transition-state theory on r²SCAN+rVV10 predicts that tetrakis(dimethylamido)hafnium adsorbed on a full inhibitor layer of 1,2,4-triazole (bound by triazole → C2H2N3* + ½ H2; 5.4 per nm²) on clean Cu(111) surface (1.48 nm² cell) (remark: not checked against measurements; with estimated vibrations) has an Arrhenius activation energy of molecular desorption at 250 °C of 1.84 eV, a lg(A/s⁻¹) for desorption of the undissociated molecule, T = 250 °C of 22.3, a log10(k_des/s⁻¹) for molecular desorption at 150 °C of 0.4, a log10(k_des/s⁻¹) for molecular desorption at 250 °C of 4.6 and a log10(k_des/s⁻¹) for molecular desorption at 350 °C of 7.4. transition-state theory on rev-vdW-DF2//r²SCAN+rVV10 gives MoCl5 adsorbed on a full inhibitor layer of 1-octanethiol (bound by OctSH → C8H17S* + ½ H2; 5.9 per nm²) on bare Mo(110) (1.54 nm² cell) (remark: not checked against measurements; the adsorbed precursor is ionized, so this holds only at about one per cell; with estimated vibrations) an Arrhenius activation energy of molecular desorption at 400 °C of 0.86 eV, a log10(k_des/s⁻¹) for molecular desorption at 250 °C of 8.5, a log10(k_des/s⁻¹) for molecular desorption at 400 °C of 10.4 and a log10(k_des/s⁻¹) for molecular desorption at 550 °C of 11.5. transition-state theory on rev-vdW-DF2//r²SCAN+rVV10 predicts that WCl5 adsorbed on a full inhibitor layer of bis(dimethylamino)dimethylsilane (bound by SiMe2(NMe2)2 + H* → SiC4H12N* + C2H7N; 2.1 per nm²) on amorphous SiO2 with 4.1 OH/nm² (1.45 nm² cell) (remark: not checked against measurements; one patch of a glass that a learned potential made; the slab has a lower form; with estimated vibrations) has an Arrhenius activation energy of molecular desorption at 400 °C of 0.84 eV, a log10(k_des/s⁻¹) for molecular desorption at 250 °C of 9.0, a log10(k_des/s⁻¹) for molecular desorption at 400 °C of 10.8 and a log10(k_des/s⁻¹) for molecular desorption at 550 °C of 12.0. transition-state theory on rev-vdW-DF2//r²SCAN+rVV10 gives HfCl4 adsorbed on a full inhibitor layer of methanesulfonic acid (bound by MeSO3H → CH3SO3* + ½ H2; 6.1 per nm²), less one molecule per cell, on bare W(110) (1.48 nm² cell) (remark: not checked against measurements; with estimated vibrations) an Arrhenius activation energy of molecular desorption at 250 °C of 0.98 eV, a log10(k_des/s⁻¹) for molecular desorption at 150 °C of 6.1, a log10(k_des/s⁻¹) for molecular desorption at 250 °C of 8.4 and a log10(k_des/s⁻¹) for molecular desorption at 350 °C of 9.9. transition-state theory on HSE06-D3(BJ)//r²SCAN+rVV10 predicts that Mo(CO)6 adsorbed on a full inhibitor layer of butanoic acid (bound by nPrCOOH + OH* → C4H7O2* + H2O; 4.5 per nm²) on amorphous Al2O3 with 7.2 OH/nm² (1.11 nm² cell) (remark: not checked against measurements; one patch of a glass that a learned potential made; the slab has a lower form; with estimated vibrations) has an Arrhenius activation energy of molecular desorption at 250 °C of 0.39 eV, a log10(k_des/s⁻¹) for molecular desorption at 150 °C of 11.7 and a log10(k_des/s⁻¹) for molecular desorption at 250 °C of 12.6. transition-state theory on rev-vdW-DF2//r²SCAN+rVV10 gives tetrakis(ethylmethylamido)hafnium adsorbed on a full inhibitor layer of bis(dimethylamino)dimethylsilane (bound by SiMe2(NMe2)2 → SiC6H17N2* + ½ H2; 1.9 per nm²), less one molecule per cell, on clean Ru(0001) surface (1.57 nm² cell) (remark: not checked against measurements; with estimated vibrations) an Arrhenius activation energy of molecular desorption at 250 °C of 1.06 eV, a log10(k_des/s⁻¹) for molecular desorption at 150 °C of 7.7, a log10(k_des/s⁻¹) for molecular desorption at 250 °C of 10.2 and a log10(k_des/s⁻¹) for molecular desorption at 350 °C of 11.8. transition-state theory on r²SCAN+rVV10 gives MoCl5 adsorbed on a full inhibitor layer of pyrrole (bound by pyrrole → C4H4N* + ½ H2; 3.9 per nm²), less one molecule per cell, on clean TiN (100) facet (1.78 nm² cell) (remark: not checked against measurements; with estimated vibrations) an Arrhenius activation energy of molecular desorption at 400 °C of 2.87 eV, a lg(A/s⁻¹) for desorption of the undissociated molecule, T = 400 °C of 19.3, a log10(k_des/s⁻¹) for molecular desorption at 250 °C of -8.4, a log10(k_des/s⁻¹) for molecular desorption at 400 °C of -2.2 and a log10(k_des/s⁻¹) for molecular desorption at 550 °C of 1.7. transition-state theory on optB88-vdW//r²SCAN+rVV10 gives MoO2Cl2 adsorbed on a full inhibitor layer of phenol (bound by phenol → C6H5O* + H*; 1.7 per nm²) on amorphous Si3N4 with 4.3×10¹⁴ cm⁻² NH2 and 4.3×10¹⁴ cm⁻² NH (1.16 nm² cell) (remark: not checked against measurements; one patch of a glass that a learned potential made; the slab has a lower form; with estimated vibrations) an Arrhenius activation energy of molecular desorption at 400 °C of 1.41 eV, a log10(k_des/s⁻¹) for molecular desorption at 250 °C of 3.9, a log10(k_des/s⁻¹) for molecular desorption at 400 °C of 6.9 and a log10(k_des/s⁻¹) for molecular desorption at 550 °C of 8.8. transition-state theory on rev-vdW-DF2//r²SCAN+rVV10 gives dichlorobis(cyclopentadienyl)hafnium adsorbed on hydroxylated m-ZrO2(-111) with 4.5 bridging OH/nm² (1.33 nm² cell) (remark: not checked against measurements; includes a rearrangement of the surface) an Arrhenius activation energy of molecular desorption at 250 °C of 1.24 eV, a log10(k_des/s⁻¹) for molecular desorption at 150 °C of 3.4, a log10(k_des/s⁻¹) for molecular desorption at 250 °C of 6.3, a log10(k_des/s⁻¹) for molecular desorption at 350 °C of 8.2 and a log10(k_des/s⁻¹) for molecular desorption at 450 °C of 9.5. transition-state theory on optB88-vdW//r²SCAN+rVV10 gives (cyclopentadienyl)tris(dimethylamido)hafnium adsorbed on amorphous Ta2O5 with 4.7 OH/nm² (1.27 nm² cell) (remark: not checked against measurements; one patch of a glass that a learned potential made; the slab has a lower form) an Arrhenius activation energy of molecular desorption at 250 °C of 1.88 eV, a log10(k_des/s⁻¹) for molecular desorption at 150 °C of -0.4, a log10(k_des/s⁻¹) for molecular desorption at 250 °C of 3.9, a log10(k_des/s⁻¹) for molecular desorption at 350 °C of 6.8 and a log10(k_des/s⁻¹) for molecular desorption at 450 °C of 8.8. transition-state theory on r²SCAN+rVV10 predicts that (cyclopentadienyl)tris(dimethylamido)hafnium adsorbed on amorphous HfO2 with 6.7 OH per nm² (1.19 nm² cell) (remark: not checked against measurements; includes a rearrangement of the surface; one patch of a glass that a learned potential made) has an Arrhenius activation energy of molecular desorption at 250 °C of 1.65 eV, a lg(A/s⁻¹) for desorption of the undissociated molecule, T = 250 °C of 23.6, a log10(k_des/s⁻¹) for molecular desorption at 150 °C of 3.9, a log10(k_des/s⁻¹) for molecular desorption at 250 °C of 7.7, a log10(k_des/s⁻¹) for molecular desorption at 350 °C of 10.2 and a log10(k_des/s⁻¹) for molecular desorption at 450 °C of 12.0.